{"compound": "WAu2S4", "space_group": "I-42m", "method": "SG4", "remark": "doubtful", "mean electronic dielectric constant ε∞": 7.840, "n∞ (orientational average)": 2.800}
{"compound": "Zn2AgY3", "space_group": "P4/mmm", "method": "MACE-MPA-0 (machine-learned potential)", "softest optical mode frequency at q = 0 (negative if unstable) [cm^-1]": 67.21}
{"compound": "CuScBaTe3", "space_group": "Cmcm", "method": "LDA", "cell volume per atom [Å³ per atom]": 27.1}
{"compound": "rutile TiO2", "system": "[110], [001] shear strain component = +3.6%", "method": "LDA", "mean electronic dielectric constant ε∞": 8.113, "n∞ (orientational average)": 2.848, "lab value": "unstrained TiO2 (rutile, P42/mnm): electronic permittivity 7.37 (weighted mean over directions), refractive index 2.9 (larger of the two principal indices)"}
{"compound": "RuMo", "space_group": "Pmmn", "method": "GGA-PBEsol", "a-axis length [angstrom]": 2.692, "b-axis lattice constant [angstrom]": 4.433, "c [angstrom]": 4.820, "ρ_calc [g/cm³]": 11.38, "nearest-neighbor distance averaged over all atoms [angstrom]": 2.644}
{"compound": "PdRb2OSe", "space_group": "Imm2", "system": "[010], [001] shear strain component = +5.4%", "method": "PET-OMat-S (machine-learned potential)", "remark": "without LO-TO splitting", "ω_max(Γ) [cm^-1]": 389}
{"compound": "Zn2IrSr", "space_group": "R3m", "method": "r²SCAN", "intrinsic resistivity at 300 K [uOhm cm]": 33.0}
{"compound": "Sr2Mn2OTe2F2", "space_group": "I4/mmm", "system": "on the lattice of Sr2Mn2OSe2F2", "method": "GGA-PBEsol", "remark": "without LO-TO splitting", "ω_max(Γ) [cm^-1]": 391}
{"compound": "Ge5Si3", "space_group": "Cm", "system": "+2% biaxial strain in the (010) plane", "method": "GGA-PBEsol", "remark": "without LO-TO splitting", "ω_max(Γ) [cm^-1]": 392}
{"compound": "Pt2Mg2Ca", "space_group": "I4/mmm", "system": "cell parameters taken from CaMg2Au2", "method": "r²SCAN", "nearest-neighbor distance averaged over all atoms [angstrom]": 2.830, "average distance from the Pt site to its 5 nearest neighbors [angstrom]": 2.737}
{"compound": "Al5In2Sb7", "space_group": "R3m", "method": "HSE", "calculated smallest valence-to-conduction band gap at the same k-point [eV]": 1.217, "directionally averaged hole effective mass (harmonic mean) [m0]": 0.203}
{"compound": "AlZnSc2", "space_group": "P4/mmm", "system": "biaxially strained by +3% in the (110) plane, cell otherwise fixed", "method": "HSE", "remark": "without LO-TO splitting", "ω_max(Γ) [cm^-1]": 257}
{"compound": "In2NaKSi2", "space_group": "P4mm", "method": "vdW-DF2", "DOS near EF (about ±0.2 eV) [states/eV per atom]": 0.281}
{"compound": "BiAuKCs", "space_group": "Ama2", "method": "LDA", "remark": "doubtful", "directionally averaged hole effective mass (harmonic mean) [m0]": 2.744}
{"compound": "LaScNi2Al2", "space_group": "P-3m1", "method": "WC", "cell volume per atom [Å³ per atom]": 18.3}
{"compound": "K2SbO3F", "space_group": "I4mm", "method": "GGA-PBEsol", "cell volume per atom [Å³ per atom]": 15.1}